Calculated properties

| Crystal | Space group | Case | Method | Computed E_gap [eV] |
|---|---|---|---|---|
| monoclinic Ti2NbVO8 | P2/m | +1% biaxial strain in the (001) plane | HSE | 1.82 |
| orthorhombic Mn2AlGaGe2 | Imma | spins ferromagnetic | MVS | 0.00 |